Computed values

ZnRhMg5 (P4/mmm, No. 123) / PET-OMAD-S (machine-learned potential) (remark: without LO-TO splitting) / top optical phonon: 297 cm⁻¹
PbBiF7 (P-1, No. 2) / rVV10 / bulk modulus: 26 GPa
Al8AgNi6Pt (Cmmm, No. 65) / WC / density of states within about 0.4 eV of the Fermi level: 0.379 states/eV per atom
Cu2KRbC4 (P-4m2, No. 115) / hybrid DFT (HSE06) (remark: doubtful) / hole mass (harmonic mean over directions): 1.274 m_e